Computed values

Crystal & Symmetry & Case & Functional & Remark & Formation energy [eV] \\
\hline
WMo2CrN4 & P3m1 & neutral Mo vacancy (site 2 of 2), 32-atom cell, from the pure elements & DFT (r2SCAN) & doubtful: it includes the strain energy of another functional's geometry & 0.43 \\
GaSb & - & neutral gallium vacancy, 32-atom cell, Sb-rich & PBE+D3(BJ) & doubtful: it includes the strain energy of another functional's geometry & 1.47 \\
orthorhombic SbSeBr & Pnma, orthorhombic & neutral antimony vacancy, 24-atom cell, from the pure elements & PBE+D3 & doubtful: it includes the strain energy of another functional's geometry & 2.45 \\
PtPdSi2 & Pmn21 & neutral Si vacancy (site 1 of 2), 32-atom cell, from the pure elements & PET-OMat-S (machine-learned potential) & - & 1.00 \\
Ge3Si5 & P3m1 & neutral Ge interstitial, 32-atom cell, Si-rich & MACE-MPA-0 (machine-learned potential) & - & 2.88 \\
cubic Li$_2$PtSb & F$\bar{4}$3m, cubic & neutral antimony vacancy, 32-atom cell, from the pure elements & optB88-vdW & doubtful: it includes the strain energy of another functional's geometry & 0.92 \\
orthorhombic TaNbCN & Pmm2, orthorhombic & neutral interstitial oxygen, 32-atom cell, from the pure elements & SevenNet-l3i5 (machine-learned potential) & - & 0.98 \\
rhombohedral Al$_2$PAs & R3m, rhombohedral & neutral aluminum antisite on the arsenic site, under +1.2% of biaxial strain in the (0001) plane ({111} on the underlying cubic axes), 28-atom cell, from the pure elements & DFT (LDA) & doubtful: it includes the strain energy of another functional's geometry & 3.95 \\
MoReS2Te2 & Imm2 & neutral Te vacancy (next to 1 Mo and 2 Re), 24-atom cell, from the pure elements & DFT (r2SCAN) & - & 2.13 \\
Bi$_3$SbTe$_6$ & - & neutral bismuth vacancy (site 1 of 3) in a sheet, 20-atom cell, from the pure elements & DFT (LDA) & doubtful: it includes the strain energy of another functional's geometry & 2.22 \\
monoclinic Si$_5$GeN$_8$ & Pm, monoclinic & neutral germanium antisite on the silicon site (site 2 of 5), 42-atom cell, from the pure elements & DFT (LDA) & doubtful: it includes the strain energy of another functional's geometry & 2.27 \\
hexagonal K$_2$Hg$_2$BiSb & P$\bar{6}$m2, hexagonal & neutral bismuth vacancy, 24-atom cell, from the pure elements & DFT-PBEsol & - & 1.03 \\
WNi & P4/mmm & neutral W vacancy, 32-atom cell, W-rich & DFT-PBEsol & - & 1.96 \\
tetragonal LuSH & P4/nmm, tetragonal & neutral hydrogen vacancy, 24-atom cell, from the pure elements & r2SCAN+D3(BJ) & - & 1.33 \\
tetragonal HfZrGe$_2$O$_8$ & I$\bar{4}$, tetragonal & neutral oxygen vacancy (site 2 of 2), 24-atom cell, from the pure elements & DFT-PBEsol & - & 4.01 \\
tetragonal SrAgNiAs$_2$ & I$\bar{4}$m2, tetragonal & neutral arsenic vacancy, under +2% of biaxial strain in the (001) plane, 25-atom cell, from the pure elements & DFT-PBE & doubtful: it includes the strain energy of another functional's geometry & -0.32 \\
monoclinic TaWMoSi$_6$ & Cm, monoclinic & neutral tantalum antisite on the silicon site (next to 3 Mo, 5 Si and 2 Ta), 27-atom cell, from the pure elements & DFT-PBEsol & - & 2.28 \\
hexagonal WS$_2$ & P6$_3$/mmc, hexagonal & neutral sulfur vacancy, 24-atom cell, S-rich & PET-OMAD-S+D3(BJ) (machine-learned potential) & - & 3.70 \\
monoclinic KO$_3$Cl & - & neutral chlorine vacancy, 40-atom cell, from the pure elements & DFT (r2SCAN) & doubtful: it includes the strain energy of another functional's geometry & 1.59 \\
trigonal WMoN$_2$ & P3m1, trigonal & neutral nitrogen vacancy (next to 1 Mo and 3 W), 36-atom cell, from the pure elements & DFT-PBEsol & - & 1.49 \\
tetragonal CuInSe$_2$ & P$\bar{4}$m2, tetragonal & neutral interstitial helium, 32-atom cell, from the pure elements & DFT (r2SCAN) & - & 0.64 \\
rhombohedral Si$_2$CGe & R3m, rhombohedral & neutral silicon antisite on the carbon site (next to 3 Ge and 1 Si), 32-atom cell, from the pure elements & PBE+D3(BJ) & - & -0.34 \\
rhombohedral AlGaF$_6$ & R$\bar{3}$, rhombohedral & neutral interstitial gallium, 32-atom cell, from the pure elements & SevenNet-l3i5 (machine-learned potential) & - & 3.42 \\
trigonal Ba$_3$Sr$_2$Ta$_2$Nb$_2$O$_{15}$ & P3m1, trigonal & neutral oxygen vacancy (site 2 of 5), 24-atom cell, from the pure elements & DFT-PBEsol & - & 6.30 \\